Crystal & System & Theory & Remark & Shortest bond from adsorbate O to surface Zr [Å] & Shortest bond from adsorbate Al to surface F [Å] & Largest change in Al-O bond length on adsorption [Å] & Largest change in C-O bond length on adsorption [Å] & Largest change in C-C bond length on adsorption [Å] \\
\hline
AlMe2(OiPr) adsorbed on fluorinated monoclinic ZrO2(-111), with 18.0 F per nm² & not dissociated, surface concentration 0.75E14 cm-2 & r2SCAN+rVV10 & the surface is metastable, as it has a lower form; a bond of the surface opens & 2.11 & 1.83 & 0.198 & 0.082 & -0.011 \\